DFT results

| Formula | Space group | System | Method | Result |
|---|---|---|---|---|
| ordered Sn$_{0.5}$Si$_{2.5}$As$_{4}$ | Pm | - | r2SCAN+SOC | computed band gap 0.0 eV |
| cubic Ca2Sn | Fm-3m | -2% uniaxial strain along [001] | GGA-PBEsol | mean atomic volume 34 Å³/atom |